DFT results

Ga-for-Mo substitution in a freestanding 2H-phase MoS₂ monolayer by rev-vdW-DF2 (remark: a lower bound, as the guest's own compounds aren't counted; not checked against measurements) -> formation energy when neutral (Mo-rich, with Ga from solid Ga) 4.91 eV, formation energy when neutral (S-rich, with Ga from solid Ga) 2.24 eV